First-principles data

Nb3WAl2B2 [P3m1, trigonal]
functional: TPSS
formation energy per atom: -0.36 eV/atom

RuPdGe2Si2 [R-3m, rhombohedral]
functional: DFT-LDA
remark: doubtful: it includes the strain energy of another functional's geometry
formation energy per atom: -0.21 eV/atom

Hf3Zr2MnGaSb2 [Amm2, orthorhombic], FM ordering
functional: DFT-LDA
remark: doubtful: it includes the strain energy of another functional's geometry
formation energy per atom: -0.32 eV/atom

PtNi2CuCo4 [P4mm, tetragonal]
functional: GGA-PBEsol
formation energy per atom: 0.07 eV/atom

Ge5Te6 [R-3m, rhombohedral]
functional: DFT-LDA
remark: doubtful: it includes the strain energy of another functional's geometry
formation energy per atom: -0.08 eV/atom

Ti4B3C [Pm-3m, cubic]
functional: BLYP
remark: doubtful: it includes the strain energy of another functional's geometry
formation energy per atom: -0.48 eV/atom

Bi4Te2S [R-3m]
functional: PET-OMat-S+D3(BJ) (machine-learned potential)
formation energy per atom: -0.22 eV/atom

AuAsO4 [C2/c]
functional: r²SCAN
remark: doubtful: two programs disagree under PBEsol
formation energy per atom: -0.83 eV/atom

ordered Cd0.5Mg0.5S0.5Se0.5 [Pmm2, orthorhombic]
functional: TM
remark: doubtful: it includes the strain energy of another functional's geometry
formation energy per atom: -0.97 eV/atom

Zr2WNb2C5 [R-3m, rhombohedral]
functional: r²SCAN+SOC
remark: doubtful: it includes the strain energy of another functional's geometry
formation energy per atom: -0.69 eV/atom

IrGa2Al6 [P-62m, hexagonal]
functional: r²SCAN
formation energy per atom: -0.28 eV/atom

lithium hexafluorohafnate [P312, trigonal]
functional: SCAN
remark: doubtful: it includes the strain energy of another functional's geometry
formation energy per atom: -3.71 eV/atom